1. Ga2 Pd1 Yb1 (space group Cmcm): DFT (r2SCAN) average volume per atom 18 A^3/atom
2. Sn(SO4)2·2H2O (space group P21/c), 119Sn nuclear gamma resonance (NGR) spectrum: r2SCAN+rVV10 δ(Sn) relative to CaSnO3 or SnO2 -0.12 mm/s, Mössbauer quadrupole splitting of tin -0.33 mm/s, EFG V_zz (Sn) 3.58 ×10²¹ V/m², EFG asymmetry parameter η at the Sn site 0.87